An N atom (bonded to 2 C and Hf; one of 2 alike) of intact adsorbed Hf(NMe2)4 on Mo(110) with one threefold-site O atom per two top-layer Mo atoms (2×1 periodicity) (adsorption density 0.89 nm⁻²) was studied in r²SCAN on r²SCAN+rVV10 geometries (remark: partly dissociated, with a bond stretched by over 18%; at best metastable, as a reacted form is lower; the hole is probably overscreened in this small cell), where its Bader atomic charge q(N) in the core-hole final state, hole charge counted equals -1.19 e and its ΔN$_{Bader}$ of the adsorbate (core-hole state minus ground state, overestimates charge transfer) equals 0.45.
Within r²SCAN+rVV10, the band of the bend of SiH bonded to three Si (2 modes per cell) at the reacting site after the step SiH3* → SiH* + H2(g) (at two bonded surface atoms (Ge-SiH3 and Ge-H)) on otherwise H-covered Si(110) (1.3 nm² cell) (remark: not checked against measurements; this method's intensities are noisy on Si and Ge, and weak ones by twofold or more; the product may have lower forms) is found to have an infrared band strength per cell for out-of-plane polarisation of 0.9 km/mol.